Compound; Case; Method; Remark; Core-level In 3d binding-energy shift (relative to its element's mean in the defect-free film) [eV]
amorphous InGaZnO4; "In atom (neighbours O at 2.00, 2.13 and 2.15 Å; H at 1.73 Å; nearest metal Zn at 3.29 Å; 1.73 Å from the defect) at an O vacancy holding one H (charge -1; as H on metal; the missing O was bonded to 3 In and 1 Zn; nearest metals Zn at 1.5 Å, Zn at 1.7 Å, Zn at 1.8 Å, Zn at 2.4 Å and Zn at 3.2 Å)"; LAK ΔSCF on r2SCAN geometries; "not checked against measurements; a learned potential made the glass; metals trap two of the electrons, and in HSE06 such forms are almost never as stable as charge +1; includes a lasting rearrangement of the glass; without the cell's charged background, about 0.2 eV higher per unit of positive charge"; -0.18